Computed values

At the WC level, ZrCu2Zn (space group Fm-3m) (remark: doubtful: it includes the strain energy of another functional's geometry) shows a formation energy per atom of -0.28 eV/atom.
According to DFT (r2SCAN), a (110)-oriented surface of TiNi4Al5 (space group P4/mmm) (4.0 Å film) has a DOS within ~0.2 eV of EF of 0.549 states/eV per atom, a degree of spin polarisation around EF of 9.89 % and a maximum site-projected spin moment of 0.802 μB.